Simulation summary

- Na2CaV4O12 [P4/nbm], at 300 K: r²SCAN median phonon mean free path for heat conduction 12 nm, median group velocity of heat-carrying phonons 2.7 km/s, κ-weighted median phonon relaxation time 4.5 ps
- Cu3 Se2 Ta1 Te2 [Cmm2, orthorhombic]: r2SCAN + spin-orbit coupling Seebeck coefficient at zero doping and T = 900 K 238 μV K⁻¹